mBJ predicts that ZnBa2F6 (space group P-3m1, no. 164) (-1.5% axial strain in the [0001] direction) has a calculated minimum direct energy gap of 7.698 eV.
DD-r²SCANH predicts that SrTeO4 (space group P2/c, no. 13) has a calculated minimum direct energy gap of 5.027 eV.